Computed values

At the GFN1-xTB (tight binding) level, Si₈Ge₇C in #216 ((001) biaxial strain, ε = +1%) shows a volume of 21 Å³/atom. According to PBE+D3(BJ), HAsTe3 in R-3 has a volume of 23 Å³/atom. At the PBE level, Hg₂ZnSSe₂ in #8 shows a volume of 27 Å³/atom. According to PBEsol, TiNbSiGe in #25 ((001) biaxial strain, ε = +2%) has a volume of 16 Å³/atom.